DFT results

Task: estimate the r²SCAN result for the Sb_P defect (next to 3 Al and 1 In) in In5AlP2As4 [P3m1, no. 156] (1 in 8).
Answer: lattice parameter a 4.229 Å, lattice parameter c 20.89 Å, mean distance between the dopant and its 4 nearest neighbours 2.712 Å and lattice volume change on a per-atom basis 1.379 %

Q: What does r2SCAN+SOC give for the P_N defect (site 5 of 5) in Hf4Zr3C2N5 [I4mm, no. 107] (10% P)?
A: The average DOS within approximately ±0.4 eV of the Fermi level is 0.270 states/eV per atom.